Compound, Case, Functional, Remark, Cl 2p3/2 core-electron binding energy shift (ΔCEBE) relative to Cl bound to Mo in an isolated MoOCl4 molecule [eV]
clean monoclinic HfO2(-111) surface, "Cl atom (bonded to Mo, and to Hf of the surface; Cl-Mo 2.69 Å, Cl-surface Hf 2.54 Å) of intact adsorbed MoOCl4, coverage 0.76 per nm²", HSE06 ΔSCF on r2SCAN+rVV10 geometries, not checked against measurements, -2.30